[PBEsol (partly with r2SCAN force constants) + T-matrix and Boltzmann transport] 4H-SiC (#186), Ge_C, 4H phase, 1×10²⁰ defects/cm³ on C h sites, +2 charge state, spin moment 2 μB each, excluding scattering by free carriers (remark: the same calculation in r2SCAN missed its lab check on dopants that give free carriers; the defect's scattering is probably a little low; leaves out scattering by the defect's spin or reorientation; rough, as its electronic state depends on the k-points; the force constants are rough; sensitive to a small gap between the defect's levels): mean phonon-defect scattering rate τ⁻¹ at a frequency of 2 THz = 24 ns⁻¹, mean phonon-defect scattering rate τ⁻¹ at a frequency of 3 THz = 520 ns⁻¹, mean phonon-defect scattering rate τ⁻¹ at a frequency of 4 THz = 340 ns⁻¹, mean phonon-defect scattering rate τ⁻¹ at a frequency of 6 THz = 190 ns⁻¹, mean phonon-defect scattering rate τ⁻¹ at a frequency of 8 THz = 190 ns⁻¹, mean phonon-defect scattering rate τ⁻¹ at a frequency of 12 THz = 160 ns⁻¹